Calculated properties

fluorite-type NiSi2(111) surface, 6.2 Å film / PET-OMat-S (machine-learned potential) / surface formation energy: 1.14 J m-2